compound, symmetry, method, result
BaGePRh2, I4mm, DFT (r2SCAN), unscreened plasma energy of free electrons 3.59 eV; least unscreened plasma energy over polarisations 2.63 eV; lowest plasmon 15.67 eV; sunlight absorbed by an opaque piece 53 %; daylight through a 10 nm film 32 %; width of hyperbolic range 0.00 eV
BiCa2Ge2, P4/mbm, r2SCAN+rVV10, unscreened plasma energy of free electrons 3.84 eV; least unscreened plasma energy over polarisations 3.57 eV; lowest plasmon 14.30 eV; plasmonic quality −ε1/ε2 at 633 nm 0.04; sunlight absorbed by an opaque piece 45 %; daylight through a 10 nm film 19 %
C2Hf4Sb, Cmcm, DFT (r2SCAN), unscreened plasma energy of free electrons 3.00 eV; least unscreened plasma energy over polarisations 2.29 eV; lowest plasmon 19.24 eV; sunlight absorbed by an opaque piece 50 %; daylight through a 10 nm film 35 %; width of hyperbolic range 0.00 eV
Hg4Li5Pb, P4/mmm, DFT (r2SCAN), unscreened plasma energy of free electrons 7.31 eV; least unscreened plasma energy over polarisations 5.30 eV; lowest plasmon 9.85 eV; plasmonic quality −ε1/ε2 at 633 nm 1.5; sunlight absorbed by an opaque piece 16 %; daylight through a 10 nm film 27 %